Simulation summary

Q: What does PBEsol give for WO2 (Cmcm)?
A: The volumetric mass density is 12.37 g/cm3, the average nearest-neighbour interatomic distance is 2.100 angstrom, the a-axis lattice constant is 5.066 angstrom, the cell parameter along the b axis is 4.802 angstrom, the cell parameter along the c axis is 4.765 angstrom and the average distance from the W site to its 7 nearest neighbors is 2.116 angstrom.
In the lab, WO2 (MoO2 type, monoclinic, P21/c) shows a density of 10.82 g/cm³ (X-ray).

Q: What does PET-OMat-S (machine-learned potential) give for TaAg3 (Pm-3m) (+3% uniaxial strain along [111])?
A: The total energy per atom referenced to zero strain is 5.003 meV/atom and the uniaxial tensile stress (negative in compression) is 2.995 GPa.

Task: estimate the r2SCAN result for In2GaAlN4 (C2, no. 5).
Answer: mean atomic volume 13 Å³ per atom

Q: What does LDA give for Ni2TlSe2 (I4/mmm, no. 139)?
A: The ΔH_f is -0.2 eV per atom.